Compound  Space group  System  Method  Remark  Result  experiment
RbIrF$_{6}$  R-3m  -  HSE06  -  highest spin magnetic moment among all atomic sites 1.394 Bohr magnetons  -
MnHfF6  R-3  on the lattice of MnTiF6  WC  -  highest spin magnetic moment among all atomic sites 4.439 Bohr magnetons  -
MnFe$_{7}$N$_{2}$  I4/mmm  -  HSE06  -  highest spin magnetic moment among all atomic sites 3.565 Bohr magnetons  -
GdScO3  Pnma  +3% uniaxial strain along [100]  B1WC  -  highest spin magnetic moment among all atomic sites 6.834 Bohr magnetons  -
CrF$_{3}$  R-3c  -  r2SCAN+SOC  -  highest spin magnetic moment among all atomic sites 2.847 Bohr magnetons; magnitude of the largest atomic orbital magnetic moment 0.026 Bohr magnetons  ordered moment = 3 μB (for Cr, 4.2 K)
NaMoTl$_{2}$F$_{6}$  Fm-3m  -1% (111) biaxial strain  r²SCAN  -  highest spin magnetic moment among all atomic sites 1.962 Bohr magnetons; elastic strain energy 0.681 meV/atom; average of the two in-plane principal stresses (tension taken as positive) -0.671 GPa  -
Cd$_{2}$MnS$_{3}$  P6$_{3}$mc  +3% (11-20) biaxial strain  r²SCAN  not the ground state  highest spin magnetic moment among all atomic sites 4.468 Bohr magnetons; elastic strain energy 11.41 meV/atom; average of the two in-plane principal stresses (tension taken as positive) 2.573 GPa  -
SrMoF$_{6}$  P312  -  PBEsol+U  -  highest spin magnetic moment among all atomic sites 1.281 Bohr magnetons  -
NiGa$_{2}$S$_{4}$  C2/m  -  r2SCANh  -  highest spin magnetic moment among all atomic sites 1.526 Bohr magnetons  -
Cu$_{2}$SnSiO$_{6}$  Pmm2  [100]–[010] shear strain: +1.5%  N12  not the ground state  highest spin magnetic moment among all atomic sites 0.578 Bohr magnetons; elastic strain energy 0.194 meV/atom; stress in shear 0.322 GPa  -
Cu$_{2}$MnSiS$_{3}$Te  Cm  -  LDA  not the ground state  highest spin magnetic moment among all atomic sites 4.452 Bohr magnetons  -
RuSeF  P3m1  at the lattice parameters of RuSF  r2SCAN+rVV10  -  highest spin magnetic moment among all atomic sites 0.862 Bohr magnetons  -